wet chemical oxidation of the Si-Si bond of Si(SiH3)F2-SiH3 (Si cluster model) with aqueous H2SO5, 3 further explicit waters, etchant at 1 mol/L, its parts already together, multistep oxidation by PBE0-D3(BJ)/SMD//B3LYP-D4 (remark: this method missed its lab check) → free energy ΔG of the reaction intermediate referenced to infinitely separated reactants (adduct, 25 °C) 62.4 kJ/mol, second transition-state free energy at 25 °C for silicon–oxygen bond formation with hydrogen transfer and cleavage of the Si–Si and O–O bonds, referenced to infinitely separated reactants 67.7 kJ/mol, Gibbs free energy of the product complex relative to the separated reactants at 25 °C -501.7 kJ/mol
(2×1)-reconstructed Si0.5Ge0.5(100) surface with each dimer atom terminated by one chlorine atom, etch step (*Ge)2(*GeCl)SiCl + HCl(g) → (*Ge)2SiCl2 + *GeHCl (HCl breaking the Si-Ge dimer bond), at the Si that starts bonded to Cl at 2.04, Ge at 2.38, Ge at 2.39 and Ge at 2.46 Å, whose 2.46 Å bond breaks, 1.22 nm² cell by RPBE//r2SCAN+rVV10 (remark: not checked against measurements; one random arrangement of the alloy) → energy of adsorption before reaction (negative = favourable) 0.04 eV, energy change on forming the product from the separated reactants 0.80 eV
tetragonal (P42/nmc) ZrO2, clamped to the polar phase's (011) plane at -3% biaxial strain, in its own lowest orientation by r2SCAN+rVV10 → Z*(Zr), mean 5.40 e, Z*(O), mean -2.70 e
an isolated pair of neutral Se and Rb atoms, lowest electronic state found, spin-unrestricted by scalar-relativistic r2SCAN → spin-squared expectation value ⟨S²⟩ at 0.7 Å 0.75, spin-squared expectation value ⟨S²⟩ at 0.8 Å 0.75, spin-squared expectation value ⟨S²⟩ at 0.9 Å 0.75, spin-squared expectation value ⟨S²⟩ at 1 Å 0.75, spin-squared expectation value ⟨S²⟩ at 1.1 Å 0.75, spin-squared expectation value ⟨S²⟩ at 1.2 Å 0.75
bare p(2×2) reconstruction of Ge(100), dimers buckled, reaction Hf(NMe2)3* → Hf(NMe2)2* + NMe2* (further dissociation; following Hf(NMe2)4 → Hf(NMe2)3* + NMe2*; the grafted Hf is bonded to three Ge of the surface), 1.28 nm² cell by r2SCAN+rVV10 (remark: not checked against measurements) → E_rxn 2.01 eV, energy of reaction to the product, lowest-energy site found 1.25 eV
AlN (aluminum nitride), N vacancy defect, net spin 0 μB at charge +1 and 1 μB at charge 0 by HISS (remark: such values missed their lab check) → emission linewidth at 0 K for electron capture by the +1 charge state 0.52 eV, spectral width of the emission at T = 0 K (h⁺ capture, initial q = 0) 0.59 eV
ring-closed C(CH2CH3)(SiH3)CHCHCHCH adsorbed on the silicon-terminated (111) face of NiSi2 by rev-vdW-DF2 → ΔZPE of adsorption 0 eV, sum of net atomic Bader charges over the adsorbate -1.04 e, Δφ on adsorption at 1.15 nm² per adsorbate -0.35 eV, largest harmonic frequency of the adsorbed species 3092 1/cm
splitting of Ir(C2H4)2* into co-products Ir(C2H4)* and C2H4* on the (111) face of iridium by optB88-vdW//rev-vdW-DF2 (remark: this method puts whole depositions too far uphill) → surface reaction energy ΔE, each adsorbate in its own cell -0.24 eV